{"formula": "Si(100)-(2×1), with one OH and one H on each dimer, and every OH on the same side of the row", "case": "Si atom (in Cl4Si2; bonded to Cl and Si, and to 2 O of the surface) of the adsorbed product of the step O-H* + O-Si(SiCl3)Cl2* → (O)2Si(SiCl3)Cl* + HCl (earlier: Si2Cl6 binds at O-H and loses Cl as HCl; SiCl3 = trichlorosilyl), coverage 0.85 per nm²", "xc": "HSE06 ΔSCF on r2SCAN+rVV10 geometries", "remark": "not checked against measurements; the surface is metastable, as it has a lower form; the product may have lower forms", "core-level Si 2p3/2 binding-energy shift (relative to Si bonded to 3 Cl and Si in gaseous Si2Cl6) [eV]": -2.38}
{"formula": "bare (101̄0) face of beta-Si₃N₄", "case": "Si atom (in SiH3; bonded to 3 H, and to N of the surface) of reacted SiH4 (split into SiH3 (on N) and H (on Si)), at a coverage of 0.76/nm²", "xc": "HSE06 ΔSCF on r2SCAN+rVV10 geometries", "remark": "not checked against measurements; other products may be lower", "core-level Si 2p3/2 binding-energy shift (relative to Si bonded to 4 H in gaseous SiH4) [eV]": -0.56}
{"formula": "clean Rh(111) surface", "case": "Si atom (in C3H9Si; bonded to 3 C, and to Rh of the surface) of the adsorbed product of the step SiMe3(NMe2) → SiMe3* + NMe2*, at a coverage of 1.01/nm²", "xc": "PBEsol ΔSCF on r2SCAN+rVV10 geometries", "remark": "not checked against measurements; the product may have lower forms", "core-level Si 2p3/2 binding-energy shift (relative to Si bonded to N and 3 C in gaseous SiMe3(NMe2), after adding the adsorbate-free surface's work function) [eV]": -1.47}